Simulation summary

HISS predicts that a nearest-neighbor V_In–Ga_In pair in bixbyite In2O3 (on the In site with 6 O neighbours at a mean 2.18 Å and the In site with 6 O neighbours at a mean 2.19 Å, net spin 1 μB at charge -2 and 0 μB at charge -3, in a metastable form at charge -2) (remark: one charge is never the lowest (negative U); the host also self-traps holes; such values missed their lab check) has a full width at half maximum of the emission band at 0 K for hole capture at charge -3 of 0.49 eV.

DFT-r2SCAN gives an O atom (bonded to 2 In and 1 Ga; 3.34 Å from the defect) at interstitial H (charge +1; as a hydroxyl; nearest metals Ga at 2.3 Å, In at 2.4 Å, Ga at 2.6 Å, In at 3.0 Å and In at 3.4 Å) in amorphous In-Ga oxide (In:Ga = 2:1) (remark: such values missed their lab check; a learned potential made the glass) an electric quadrupole coupling constant C_Q of the O-17 nucleus of 4.61 MHz and an electric-field-gradient (EFG) asymmetry η of 0.48.

PBEsol on r²SCAN+rVV10 geometries predicts that a TiO2/HfO2 superlattice (rutile phase, (101) stacking) (1 and 3 cation planes in turn, stress-free, space group Pc, the ideal rutile cell's axes) (remark: this method missed its lab check) has an optical relative permittivity parallel to a of 4.97, an electronic dielectric constant ε∞ along b of 5.07 and an optical dielectric constant along the c axis of 5.68.

harmonic transition-state theory on rev-vdW-DF2 gives the reaction NO* → N* + O* on Si/Ti-terminated Ti5Si3(0001) (remark: this method missed its lab check on barriers; the program warned about an electronic state) a base-10 logarithm of the forward reaction rate constant in s⁻¹ at 200 °C of 11.0, a base-10 logarithm of the forward reaction rate constant in s⁻¹ at 300 °C of 11.4 and a base-10 logarithm of the forward reaction rate constant in s⁻¹ at 400 °C of 11.6.

DFT-HSE06 gives Al on Zr's site next to Si on Hf's site in HfZrO4 (Pc) (polar orthorhombic phase, Hf and Zr in alternate (001) planes, charge 0, spin 1/2, about C1 symmetry, nucleus: Si with 6 O at 1.74 to 1.86 Å, part of the defect, 1.79 Å from the atom with the most spin) (remark: a lower, rearranged state exists; the isotropic part lacks core polarization) a ²⁹Si Fermi contact term of 31.3 MHz and a silicon-29 dipolar hyperfine coupling constant (A∥ − A_iso)/2 of -0.58 MHz.

binary-encounter-Bethe (BEB) theory on G0W0 levels//ωB97X-D3(BJ) predicts that gaseous Sn(tBu) (name: (tert-butyl)tin) (remark: not checked against measurements) has an electron energy at the ionization cross section maximum of 62 eV.

PBE0-D3(BJ)/SMD//B3LYP-D4 gives HF attack on a Sn(OH)2F-OSn(OH)3 cluster representing SnO2 with Sn–O bond rupture in aqueous medium (3 further explicit waters, etchant at 1 mol/L, a path on which the metal first binds the new group) (remark: this method missed its lab check; the metal has fewer neighbors than in many solids, so may react far more easily than its film; the metal may hold too few waters; ωB97M-V's barriers on metals are below measured ones; forms with a further bridge, which can be much lower, were left out) a free energy of activation ΔG_act (25 °C, max. rise from reactants or any prior minimum) of 51.0 kJ mol⁻¹.

r²SCAN+rVV10//rev-vdW-DF2 gives the reaction Al(CH3CH(CH2)CH3)3* → Al(CH3CH(CH2)CH3)2* + CH3CH(CH2)CH3* on Al-terminated θ-CuAl2(001) precovered with 1.1 iPr-amd per nm² (1.83 nm² cell, iPr-amd: N,N'-diisopropylacetamidinate) (remark: the same calculation in rev-vdW-DF2 missed its lab check on clean surfaces' barriers; an adsorbed state may be short-lived; the layer rearranges into a higher form than its reference, and a lower one may exist; the barrier may be far too high, as the top wasn't joined to the reactant; no saddle, as the path falls straight to the products) a proposed-path barrier height above the adsorbed initial state of 0.38 eV.

DFT-HSE06 gives the point defect Rh_Al in YAl3N4 (Cm, No. 8) (an ordered alloy, on the 2a site with 4 N neighbours at a mean 1.95 Å) a nearest-neighbour Rh–N distance, charge state -1 of 2.12 Å, an off-center distance of the Rh dopant, charge state -1 of 0.10 Å, a nearest-neighbour Rh–N distance, charge state -2 of 2.13 Å and an off-center distance of the Rh dopant, charge state -2 of 0.09 Å.

DFT-r2SCAN predicts that Sb on Ge's site next to Si on Ge's site in diamond-cubic Ge (Fd-3m) (at the measured lattice, charge +1, atom: Ge with 3 Ge at 2.44 to 2.45 Å and 1 Sb at 2.63 Å, 2.6 Å from the defect) has a Ge Bader charge q (ground state) of 0.00 e and a change in Ge Bader charge relative to the perfect crystal of 0.00 e.

HSE06 ΔSCF on r²SCAN geometries gives an O atom (neighbours Zn at 1.94 Å (which has 4 O), Zn at 1.95 Å (3 O), Zn at 2.02 Å (4 O), Zn at 2.11 Å (4 O); 3.54 Å from the defect) at an O vacancy holding one H (charge -1; as H on metal; the missing O was bonded to 1 In and 3 Zn; nearest metals Zn at 1.9 Å, Zn at 2.0 Å, Zn at 2.1 Å, In at 2.6 Å and Zn at 3.1 Å) in In-Zn-O in the amorphous phase (In:Zn at. ratio 1:5) (remark: not checked against measurements; a learned potential made the glass; metals trap two of the electrons, and in HSE06 such forms are almost never as stable as charge +1; without the cell's charged background, about 0.2 eV higher per unit of positive charge) an O 1s chemical shift in binding energy, referenced to the average of all O sites in the defect-free film of -0.31 eV.

DFT (LDA) predicts that monoclinic (P21/c) HfO2 with Ba on 3.12% of the cation sites and W on 3.12% of the cation sites (stress-free, one quasi-random Hf30BaWO64 cell) (remark: not checked against measurements) has an E − E_Pca2_1 of -38.0 meV per formula unit.

r²SCAN+rVV10 predicts that a C atom (in C4H10N; bonded to 3 H and C; one of 2 alike) of reacted SiH2(NEt2)2 (split into C4H12NSi (on Si) and C4H10N (on Si)) on bare Si(100) slab with p(2×2) dimer buckling (coverage 0.42 per nm²) (remark: other products may be lower) has a d_C-H of 1.09 Å, a d_C-C of 1.52 Å and a vertical offset Δz from the highest non-H atom of the pre-adsorption surface of 2.8 Å.

a mean-field microkinetic model on optB88-vdW//rev-vdW-DF2 (worse than guessing on published processes) predicts that thermal ALD of Ni2Si on the Ni-terminated (100) face of δ-Ni2Si (b axis shortest, c axis longest) with Ni(CO)4 in the first half-cycle and SiH3Cl in the second (doses: 10 Pa for 2 s then 100 Pa for 10 s, with 5 s purges) (remark: this model missed its lab check; growth from the precursor alone may be false; the model has no sink for the precursor's carbon, so any that stays limits growth; saturation is unsure, as dense layers rebuild the surface; unlimited, CVD-like growth from an endless supply of gas, off the film's composition, with solid C favoured) has a net Ni deposition per ALD cycle at 100 °C of 5700 atoms/nm², a net Ni deposition per ALD cycle at 200 °C of 130000 atoms/nm² and a net Si deposition per ALD cycle at 200 °C of 130000 atoms/nm².

RPBE//r²SCAN+rVV10 predicts that the etch reaction SnF4(s) + 3 HI(g) → SnFI3(g) + 3 HF(g) of bulk solid phase of SnF4 (I4/mmm) (remark: only r2SCAN+rVV10 has a lab check's verdict) has an overall ΔE per removed atom of -1.61 eV.

r²SCAN+rVV10 gives the band of the O-H stretch of hydrogen-bonded OH bonded to Hf and Si (the higher in wavenumber of 2 such; one mode per cell) at the reacting site after the step O-H* + HfCl4 → O-HfCl3* + HCl on α-quartz SiO2(10-10) with 7.6 vicinal silanols per nm² (1.3 nm² cell) (remark: the product may have lower forms) a mean bond distance of the stretching bonds of 0.972 Å, a Cartesian harmonic force constant k coupling the two atoms along their bond of 44.0 eV/Å² and a d(H···Cl) of 2.25 Å.